First-principles data

Formula, Symmetry, Case, Method, Electron affinity χ [eV]
GeSi5(1 0 0) surface, I-4m2, "7.8 Å slab, dangling bonds saturated with H", DFT (LDA), 3.6